Calculations on Al(CH3CH(CH2)CH3)2(Me-amd) adsorbed on Al/Ni-terminated NiAl(110) (Me-amd: N,N'-dimethylacetamidinate) with r2SCAN+rVV10//rev-vdW-DF2 (remark: the same calculation in rev-vdW-DF2 missed its lab check on binding energies) yield a harmonic free energy of adsorption at 10 Pa and 200 °C of 0.00 eV and a harmonic free energy of adsorption at 10 Pa and 300 °C of 0.34 eV.

With rev-vdW-DF2//r2SCAN+rVV10, we obtain for the reaction Br(g) → Br(surface) on Br adsorbed on clean Rh(111), coverage 16.1 nm⁻² (0.75 nm² supercell) (remark: r2SCAN+rVV10 missed its lab check; a rebuilt layer, which a real surface needn't reach; r2SCAN+rVV10's magnetism here may be an artefact) an average ΔE of reaction over the coverage range from zero to the present coverage of -2.31 eV.

With DFT-r2SCAN, we obtain for an O atom (bonded to 1 In and 2 Ga; 2.92 Å from the defect) at an O vacancy (charge +2; the missing O was bonded to 1 In and 2 Ga; nearest metals Ga at 2.1 Å, Ga at 2.3 Å, In at 2.4 Å, Ga at 3.1 Å and Ga at 3.2 Å) in amorphous InGaO_x (In/Ga = 1/5) (remark: not checked against measurements; a learned potential made the glass; includes a lasting rearrangement of the glass; without the cell's charged background, about 0.2 eV higher per unit of positive charge; with the core hole its sign may differ) an O 1s binding energy shift in the initial-state approximation, relative to the O mean in the pristine film of 0.12 eV and an initial-state chemical shift of the O 1s XPS binding energy from the same atom's defect-free value of 0.44 eV.

Calculations on interstitial O near the interface of HfSiO4 on Si(001) (0.5 Å into the Si from interface 2, the lower (001) face of Si against HfSiO4, bonded to 3 Si at charge +2, bonded to 2 Si at charge -2) with DFT-HSE06 (remark: one site in one model; shallow levels aren't counted) yield a charge state of lowest formation energy over the whole Si band gap of 0.00 e.

Calculations on an In atom (bonded to 5 O and 1 H; to 5 O without the defect; 2.00 Å from the defect) at interstitial H (charge -1; as H on metal; nearest metals In at 1.8 Å, In at 2.0 Å, In at 3.1 Å, In at 3.2 Å and In at 3.2 Å) in amorphous In2O3 with DFT-r2SCAN (remark: not checked against measurements; a learned potential made the glass; usually not the lowest form at this charge; without the cell's charged background, about 0.2 eV higher per unit of positive charge; with the core hole its sign may differ) yield an In 1s binding energy shift in the initial-state approximation, relative to the In mean in the pristine film of -0.09 eV and an initial-state chemical shift of the In 1s XPS binding energy from the same atom's defect-free value of -0.24 eV.

Calculations on the reaction O-SiH2(NEt2)* + NH3 → O-SiH(NH2)(NEt2)* + H2 (co-reactant's ligand exchange; following O-H* + SiH2(NEt2)2 → O-SiH2(NEt2)* + HNEt2; the grafted Si is bonded to one O of the surface) on α-cristobalite SiO$_2$(101) slab with 4.9 single Si–OH groups per square nanometer of surface (cell area 1.63 nm²) with transition-state theory on HSE06-D3(BJ)//r2SCAN+rVV10 with a CCSD(T) cluster correction (remark: r2SCAN+rVV10 missed its lab check on barriers; a higher saddle may lie on the way) yield a log10 of the number of barrier crossings per second per free site from the gas at 1 Torr and 100 °C of -11.2, a log10 of the number of barrier crossings per second per free site from the gas at 1 Torr and 200 °C of -8.6, a log10 of the number of barrier crossings per second per free site from the gas at 1 Torr and 300 °C of -6.8, a log10 of the number of barrier crossings per second per free site from the gas at 1 Torr and 400 °C of -5.5, a decadic logarithm of the unimolecular rate constant (s⁻¹) for reaction of the adsorbed complex at 100 °C of -9.2 and a decadic logarithm of the unimolecular rate constant (s⁻¹) for reaction of the adsorbed complex at 200 °C of -4.8.

Calculations on an Al atom (in CH3Al; bonded to C, and to 2 N and Ga of the surface) of reacted AlMe3 (split into CH3Al (on Ga and N) and 2 × CH3 (on Ga)) on clean GaN(10$\bar{1}$0) (surface coverage 1.01 nm⁻²) with r2SCAN ΔSCF on r2SCAN+rVV10 geometries (remark: not checked against measurements; other products may be lower) yield an Al 2p3/2 chemical shift referenced to Al bonded to 3 C in trimethylaluminum (TMA) vapor of -0.12 eV, a ground-state (initial-state) contribution to the Al 2p3/2 binding-energy shift relative to Al bonded to 3 C in gaseous AlMe3 of 1.74 eV and a ΔE$_{FS}$, final-state Al 2p3/2 shift relative to Al with 3 C neighbours in free trimethylaluminium of -1.86 eV.

Calculations on Sc diffusion by exchange with a vacancy in C1 W2 [#162] (substituting for W, as a complex with a vacant W site) with DFT-r2SCAN (remark: this method missed its lab check) yield an activation energy of diffusion at a fixed vacancy concentration of 3.11 eV.

With r2SCAN with a full core hole, we obtain for an O atom (neighbours Ga at 1.82 Å (which has 4 O), Zn at 1.90 Å (3 O), Zn at 1.95 Å (4 O); 3.13 Å from the defect) at an O vacancy (charge 0; the missing O was bonded to 3 Zn; nearest metals Zn at 1.6 Å, Zn at 1.7 Å, Zn at 2.1 Å, Zn at 3.0 Å and Zn at 3.0 Å) in amorphous multicomponent oxide with In, Ga and Zn cations in a mole ratio of 1:1:4 (1 eV broadening, energies calibrated against the measured ZnO peak) (remark: such values missed their lab check; a learned potential made the glass) an oxygen K-edge XAS onset (0.25 Mb cross-section threshold) of 531.72 eV, an O K-edge absorption centroid position in the 528–548 eV window of 538.68 eV, a position of the 1st of 3 absorption peaks at the O K edge of 536.6 eV, an O K-edge absorption peak energy (2nd of 3 peaks) of 539.9 eV and a position of the 3rd of 3 oxygen K-edge X-ray absorption peaks of 542.5 eV.

With RPBE//rev-vdW-DF2, we obtain for AlH$_2$Cl on η2-CuAl(001) with mixed Al/Cu termination (cell axes ordered b < c < a) (remark: the same calculation in rev-vdW-DF2 missed its lab check on binding energies) a harmonic free energy of adsorption at 10 Pa and 200 °C of -0.34 eV, a harmonic free energy of adsorption at 10 Pa and 300 °C of -0.08 eV and a harmonic free energy of adsorption at 10 Pa and 400 °C of 0.17 eV.

Calculations on the (7 11 9) surface of N1 Ti1 [#225] (stepped surface vicinal to Ti-ended (111), unreconstructed, first excited edge termination in PBEsol at mid-range μ, 2-fold coordinated Ti as least-coordinated atom, stoichiometric edge) with RPBE on rescaled PBEsol geometries (remark: not checked against measurements) yield a work function φ of 3.96 eV.

Calculations on the band of the bend of CH bonded to two C and Ru (the 6th highest in wavenumber of 6 such; 3 modes per cell) at the reacting site after the step RuCp2 → Ru(C5H5)* + C5H5* on bare Al(111) (1.1 nm² cell) with r2SCAN+rVV10 (remark: such values missed their lab check in r2SCAN+rVV10; the product may have lower forms) yield a min. harmonic freq. in the band of 794 cm^-1 and a harmonic frequency ω of the band's highest-frequency mode of 816 cm^-1.

With LAK on r2SCAN geometries, we obtain for an In atom (bonded to 5 O; 2.67 Å from the defect) at interstitial H (charge -1; as a hydroxyl; nearest metals In at 2.3 Å, Zn at 2.4 Å, In at 2.5 Å, In at 2.7 Å and In at 2.9 Å) in amorphous multicomponent oxide with In, Ga and Zn cations in a mole ratio of 10:1:1 (remark: such values missed their lab check, which had only other elements; a learned potential made the glass; it may ionize in a larger cell; metals trap two of the electrons, and in HSE06 such forms are almost never as stable as charge +1; includes a lasting rearrangement of the glass) a ¹¹⁵In quadrupolar coupling constant C_Q of 148 MHz.

Calculations on one triplet O2 molecule in amorphous ZrO2 (at one cell's lowest site, centred 1.36 Å from the nearest atom of the undisturbed glass, closest contact O to Zr 2.32 Å) with r2SCAN on r2SCAN+rVV10 geometries (remark: not checked against measurements; a learned potential made the glass; bonds of the glass change; the search can miss sites where the gas takes an electron or reacts; the gas is partly an ion, which semilocal DFT favours; some of the gas's spin passes to the glass) yield a solution energy E$_{sol}$ (gas-phase reference, negative = bound) of 1.20 eV.

With PBEsol + non-self-consistent spin-orbit coupling on rescaled r2SCAN geometries, we obtain for a free-standing 0.78 nm thick (111) film of Al1 Os1 [#221] (9-atomic-layer slab with two Al-terminated surfaces) a density of states at the Fermi level of 0.805 states/(eV atom).

With optB88-vdW on rev-vdW-DF2 geometries, we obtain for an ordered monolayer of the sulfonic acid C8H18O3S (R-SO3H → RSO3* + ½ H2, R = octyl) on pristine Ni(111) (molecules packed at 3.21 per nm², 1 to a cell) (remark: this kind of calculation missed its lab check; such changes were mostly too negative; noisy by about 0.05 eV) a work function change upon coating of 0.19 eV.

Calculations on polar orthorhombic (Pca21) Hf$_{0.5}$Zr$_{0.5}$O$_2$ with Ti on 12.5% of the cation sites (Hf$_{14}$Zr$_{14}$Ti$_4$O$_{64}$ SQS supercell, one configuration, matched to the polar phase's (001) plane at -2% biaxial strain, own lowest-energy orientation) with HSE06 on r2SCAN+rVV10 geometries (remark: not checked against measurements) yield an energy relative to the polar orthorhombic Pca2_1 film of -23.8 meV per formula unit.

With harmonic transition-state theory on rev-vdW-DF2, we obtain for the reaction Al(N(CH3)2)F2* → Al(N(CH3)2)F* + F* on Al/Ru-terminated RuAl(110) (remark: this method missed its lab check on barriers) a log10(k$_1$/s⁻¹), forward step, T = 200 °C of 5.2, a log10(k$_1$/s⁻¹), forward step, T = 300 °C of 6.7, a log10(k$_1$/s⁻¹), forward step, T = 400 °C of 7.7, a log10 of the reverse rate coefficient in s⁻¹ per surface site at 300 °C, for unit coverages of the reacting species of 11.2 and a reactive sticking coefficient at 300 °C (log10) of 0.0.

With harmonic transition-state theory on optB88-vdW//rev-vdW-DF2, we obtain for adsorbed CH$_3$CHCH$_2$N(CH$_3$)CH$_3$ splitting into adsorbed CH$_3$CHCH$_2$ and N(CH$_3$)$_2$ on θ-CuAl$_2$(101) (Al/Cu-terminated) (remark: the same calculation in rev-vdW-DF2 missed its lab check on barriers) a log10(k$_1$/s⁻¹), forward step, T = 200 °C of 3.9, a log10(k$_1$/s⁻¹), forward step, T = 300 °C of 5.9, a log10(k$_1$/s⁻¹), forward step, T = 400 °C of 7.2 and a log10 of the reverse rate coefficient in s⁻¹ per surface site at 300 °C, for unit coverages of the reacting species of 1.9.

Calculations on a Hf-on-Ge substitution neighboring a missing O atom in hexagonal GeO$_2$ (charge +1, spin 1/2, about C1 symmetry, nucleus: O with 2 Ge at 1.74 to 1.75 Å, 3.36 Å from the atom with the most spin) with PBEsol on HSE06 geometries (remark: this charge is never the stable one) yield a ¹⁷O A$_{iso}$ of -7.43 MHz, a ¹⁷O anisotropic hfi parameter (A∥ − a)/2 of -0.72 MHz, a quadrupolar coupling constant χ of oxygen-17 of -7.24 MHz and a Voronoi spin population of the atom of 0.012 electrons.

Calculations on an ordered monolayer of the alcohol C18H38O (R-OH → RO* + ½ H2, R = octadecyl) on bare Au(111) with BEEF-vdW on rev-vdW-DF2 geometries (remark: this kind of calculation missed its lab check; without the herringbone reconstruction) yield a SAM packing density with the lowest energy per adsorbate (3.92 vs 4.58 vs 5.49) of 4.58 molecules/nm².

With r2SCAN on HSE06 geometries, we obtain for S on O's site next to Sn on Hf's site in monoclinic HfO2 [P21/c] (charge -1, spin 1/2, on the O site with 3 Hf at a mean 2.08 Å, about C1 symmetry, nucleus: O with 3 Hf at 2.07 to 2.12 Å, 5.01 Å from the atom with the most spin) (remark: this charge is never the stable one; in a test radical the isotropic part was over 25% off the all-electron value) a ¹⁷O A$_{iso}$ of -12.7 MHz and a ¹⁷O anisotropic hfi parameter (A∥ − a)/2 of -3.80 MHz.

Calculations on N on O's site in Si2N2O [Cmc21] (net spin 1 μB at charge 0 and 0 μB at charge -1) with DFT-HSE06 yield a ΔQ in the one-dimensional configuration coordinate diagram (0/-1) of 1.56 amu^½ Å and a peak atomic displacement for the 0/-1 charge-state pair of 0.26 Å.

Calculations on surface decomposition of AlH(CH$_3$)Cl* to Al(CH$_3$)Cl* + H* on the Al termination of Ni$_2$Al$_3$(10$\bar{1}$1) with optB88-vdW//rev-vdW-DF2 (remark: this method puts whole depositions too far uphill) yield a surface reaction energy ΔE, each adsorbate in its own cell of 0.26 eV.

With CCSD(T)//ωB97X-D3(BJ), we obtain for the gas-phase proton-transfer reaction SiCl$_2$(CH$_3$)$_2$ + HCl → SiCl$_3$CH$_3$ + CH$_4$ (remark: the same calculation in ωB97M-V missed its lab check on activation energies) an activation enthalpy at 298 K relative to the separated reactants on the singlet surface of 196.0 kJ/mol.

Calculations on a t-ZrO$_2$ (101) slab in vacuum (P42/nmc, 6 cation layers) (indexed on a 3.6 × 3.6 × 5.2 Å cell, with 2 H2O taken up on each face, doped with 2 La for Zr and 1 O vacancy per 45 Å² cell, dopants in the second cation layer) with r2SCAN+rVV10 (remark: not checked against measurements; includes a lasting rearrangement of the host) yield a mean change on doping in the bond vectors of cation layer 1, counted from the face near the dopants of 0.70 Å, a mean change on doping in the bond vectors of cation layer 2, counted from the face near the dopants of 0.48 Å, a mean change on doping in the bond vectors of cation layer 3, counted from the face near the dopants of 0.09 Å, a mean change on doping in the bond vectors of cation layer 4, counted from the face near the dopants of 0.04 Å, a mean change on doping in the bond vectors of cation layer 5, counted from the face near the dopants of 0.02 Å and a mean change on doping in the bond vectors of cation layer 6, counted from the face near the dopants of 0.01 Å.

With harmonic transition-state theory on optB88-vdW//rev-vdW-DF2, we obtain for the surface reaction SiH$_3$Cl* → SiH$_2$Cl* + H* on silicon-terminated tetragonal MoSi$_2$(112) precovered with 4.0 PF$_3$/nm² (supercell area of 1.24 nm²) (remark: the same calculation in rev-vdW-DF2 missed its lab check on clean surfaces' barriers; the layer has a lower arrangement that the search missed; the search may have missed a lower arrangement of the layer) a log10(s$_r$) at 300 °C, with s$_r$ the reactive sticking coefficient without blocking by the layer of -3.6.

Calculations on a K interstitial defect in Al7 B1 N8 [#8] (alloy with ordered site occupancies) with r2SCAN with HSE06 band edges (remark: a lower state may be missing; the carriers may be the host's own; a further charge may be stable) yield a maximum stable charge state, q$_{max}$ of 1 e.

With HISS, we obtain for a Hf-on-Ga substitution neighboring a missing Ga atom in β-Ga$_2$O$_3$ (at Ga sites with 4 O neighbors (average 1.84 Å) and 4 O neighbors (average 1.84 Å), spin moment 2 μB in the +2 charge state and 1 μB in the +1 charge state) (remark: one charge is never the lowest (negative U); the pair isn't bound at some charges; the host also self-traps holes; such values missed their lab check) a vertical optical emission energy, defect to valence band, charge +1 before capture of 0.10 eV and a vertical optical ionization energy, hole to the valence band, initial charge state +2 of 4.57 eV.

Calculations on the reaction Si-C + CH3OH → Si-OCH3 + H-C of one molecule with one Si-C bond in amorphous SiOCN with 11% H (modelled as Si40O40N18C10H14) (at one 1.84 Å bond picked as typical, with the attacked Si bonded to 1 O and 3 C, and the leaving C to 2 H and 2 Si at angles of 105°, 109° and 114° to the bond) with PBE0-D3(BJ) on r2SCAN+rVV10 geometries (remark: the glass is a bond-switching model) yield a computed zone-centre energy gap of the cell prior to the molecule's arrival of 6.46 eV, a computed Γ-point electronic gap of the cell in the initial state (molecule in place, not yet reacted) of 6.43 eV, a computed electronic gap of the cell at k = 0 in the transition state (TS) of 6.25 eV and a computed E$_g$(Γ) of the product cell of 6.44 eV.

With optB88-vdW//rev-vdW-DF2, we obtain for the reaction CpH* → (Cp)* + H* on Si-terminated HfSi(210) (axes b < c < a) (remark: not checked against measurements) a surface reaction energy ΔE, each adsorbate in its own cell of -0.71 eV.

With HSE06-D3(BJ)//r2SCAN+rVV10, we obtain for the reaction Fe* + BCl3(g) → [1 B in Fe's place]* + FeCl3(g) at a top Fe atom (originally bonded to 5 O) on bare (01$\bar{1}$2) surface of α-Fe$_2$O$_3$ (1.35 nm² supercell) (remark: not checked against measurements) an energy of reaction for the conversion of -0.37 eV.